Task: estimate the EAM (force field) result for Ti2Fe (I4/mmm) (remark: doubtful: it relaxed to a cell whose proportions differ from the given one's by over 8%).
Answer: bulk modulus 128 GPa

Task: estimate the r2SCAN+rVV10 result for Cr substituting for W in WMo2VTe8 (P-6m2) (1 in 4).
Answer: substitution energy 0.10 eV

Task: estimate the HISS result for the (100) surface of CaPdBN (P4/nmm) (9.3 Å film).
Answer: theoretical band gap 0.34 eV

Q: What does PET-OMat-S (machine-learned potential) give for Ti_Sc (8-fold site) in rhombohedral Sc4PtZn2Ga (R-3m) (1 of 16 replaced)?
A: The substitution energy is 0.68 eV.

In experiments on bulk AgAlO2 (orthorhombic β, Pna21), the band gap is 2.95 eV.
Q: What does BLYP give for the (110) surface of AgAlO2 (I-42d) (7.0 Å film)?
A: The theoretical band gap is 1.45 eV.

Task: estimate the r2SCAN result for neutral O_i in tetragonal Nb5Au2 (I4/mmm) (35 atoms per supercell).
Answer: largest shift of a host atom 0.338 Å

Q: What does PBEsol+D3(BJ) give for monoclinic SiGe3S4 (Cm) (remark: doubtful: it includes the strain energy of another functional's geometry)?
A: The energy of mixing from SiS and GeS in the Cmc21 structure is 1.747 meV/atom.

Task: estimate the PET-OMat-S (machine-learned potential) result for neutral Vac_Pt (site 3 of 4) in trigonal VPt4SSe9 (P3m1) (45-atom simulation cell, with respect to the elemental phases) (remark: doubtful: it includes the strain energy of another functional's geometry).
Answer: formation energy 3.01 eV